Computed values

Task: estimate the r2SCAN+rVV10 with HSE06 band edges result for F on Cl's site in C21H14BrClN2 in P-1 (in equilibrium with the phases into which the crystal would decompose).
Answer: defect formation enthalpy with the Fermi energy at midgap -0.07 eV

Q: What does r²SCAN give for Ba on Hf's site next to interstitial Li in monoclinic HfO2 in P21/c (remark: the host may rearrange around Ba_Hf–Li_i(+1))?
A: The metastable (+1/0) level relative to the valence band maximum is 0.52 eV.